Formula & Symmetry & Theory & Energy of formation [eV per atom] \\
\hline
Pb6SiO8 & P63mc, No. 186 & PBEsol & -1.50 \\